{"compound": "CuCoTi2 (110) surface", "space_group": "#225", "system": "film thickness 6.3 Å", "method": "PBEsol", "E_vac − E_F [eV]": 4.06}
{"compound": "Pb2SrTe3 (11-20) surface", "space_group": "#164", "system": "film thickness 9.2 Å", "method": "HSE06", "ionisation energy [eV]": 4.96}
{"compound": "AuFe4Zr", "space_group": "#216", "method": "PBEsol", "D(E) averaged from about 0.4 eV below to about 0.4 eV above E_F [states/eV per atom]": 0.929, "spin polarization near the Fermi level [%]": -33.93, "largest local magnetic moment (spin contribution) [Bohr magnetons]": 1.964}
{"compound": "Ni6MgGe6 (10-11) surface", "space_group": "#191", "system": "film thickness 3.8 Å", "method": "LDA", "E_vac − E_F [eV]": 4.55}